Computed values

Zn$_{3}$SiSe (P3m1), sheet, 1 layer
functional: r²SCAN+rVV10
remark: doubtful
electron work function: 4.65 eV

TiCo$_{2}$InN (P4/mmm)
functional: PBE
net magnetic moment μ: 0.50 Bohr magnetons per atom

Y$_{2}$Sc$_{2}$InN$_{5}$ (C2/m), (1 0 0) surface, 9.6 Å film
functional: HSE06
CBM depth below vacuum: 2.96 eV

HfZrN (Pmn2$_{1}$), (1 0 0) surface, 8.1 Å film
functional: PBE
electron work function: 3.21 eV

In2PAs (P3m1)
functional: PBEsol
lattice constant a: 4.219 Å
unit-cell parameter c: 6.932 Å

ordered In$_{0.5}$Al$_{0.5}$Sb (I-42d), Sn atom occupying a Sb lattice site, 1 in 16
functional: PBE
remark: doubtful
net spin magnetic moment per cell: 0.000 μ_B
largest atomic spin magnetic moment: 0.000 μ_B

Zr2IrAuSn2 (R3m), Fe substituting for Ir, 1 in 4
functional: PBE
net spin magnetic moment per cell: 0.940 μ_B
largest atomic spin magnetic moment: 0.799 μ_B

Hf2ZrTiN4 (C2/m), neutral Ti vacancy, 32-atom cell
functional: r²SCAN+D3(BJ)
DOS within ~0.4 eV of E$_{F}$: 0.294 states/eV per atom

olivine-type MgAl$_{2}$S$_{4}$, neutral vacancy on the Mg sublattice, 28-atom cell
functional: PBEsol+D3(BJ)
remark: doubtful: the moment doesn't fit the electron count, so bands are partly filled on this k-mesh
net spin magnetic moment per cell: 1.186 μ_B
largest atomic spin magnetic moment: 0.175 μ_B

HfWNi$_{4}$ (C2/m), (1 0 0) surface, 3.9 Å film
functional: PBEsol
surface formation energy: 2.63 J m-2

zinc-blende GaAs (F-43m), (110) surface, 4.0 Å film
functional: HSE06@PBE
computed E$_{gap}$: 2.18 eV
experimental value: bulk GaAs (sphalerite, F-43m): band gap = 1.43 eV (at Γ)

GeCSi6 (R3)
functional: RPBE
DOS within ~0.4 eV of E$_{F}$: 0.146 states/eV per atom

CoCu$_{3}$ (C2/c), (0 0 1) surface, 5.3 Å film
functional: PBEsol
net magnetic moment μ: 0.40 Bohr magnetons per atom

LiBiO$_{3}$ (R-3c), (11-20) surface, 10.8 Å film
functional: PBE+D3(BJ)
VBM depth below vacuum: 7.04 eV

quartz-type GeO$_{2}$, neutral F at an interstitial site, 27-atom cell
functional: PBEsol
computed largest energy gap near the Fermi level: 2.174 eV
computed energy of the lowest unoccupied state relative to the highest occupied state: 0.820 eV
experimental value: undoped GeO2 (hexagonal, quartz type, P3121): band gap = 6.6 eV

ordered Zr$_{1.5}$Ti$_{0.5}$N (Amm2), (0 1 0) surface, 11.5 Å film
functional: PBE
avg. NN distance r$_{NN}$: 2.177 Å
geometric slab thickness excluding atomic radii: 10.50 Å
closest atom–atom distance: 2.096 Å